Computed values

Within r2SCAN, GaN (wurtzite), Lu content 8.33% of cation sites ((0001) film, 0% epitaxial strain, one Ga44Lu4N48 SQS supercell) (remark: not checked against measurements) is found to have an open-circuit LA velocity along c, v_L^D of 7.30 km s⁻¹.